| Formula | System | Method | Remark | E_seg(6→surface), negative = favourable [eV] | Subsurface segregation energy from layer 6 to layer 2, negative if favored [eV] | Segregation energy from the 6th to the 3rd atomic layer, negative if favorable [eV] | Energy change on moving the atom from the sixth to the fourth layer [eV] |
|---|---|---|---|---|---|---|---|
| bare InN(10-10) surface | neutral Y atom on In's site, 1.61 nm² cell | HSE06-D3(BJ)//r²SCAN+rVV10 | r2SCAN+rVV10 missed its lab check | -0.24 | -0.06 | 0.05 | 0.01 |
| bare InAs(110) surface | neutral B atom on In's site, 1.57 nm² cell | ωB97M-V//r²SCAN+rVV10 | r2SCAN+rVV10 missed its lab check | -0.36 | -0.27 | -0.09 | -0.05 |
| bare InN(10-10) surface | neutral B atom on In's site, 1.61 nm² cell | HSE06-D3(BJ)//r²SCAN+rVV10 | r2SCAN+rVV10 missed its lab check | -2.64 | -1.05 | -0.24 | -0.18 |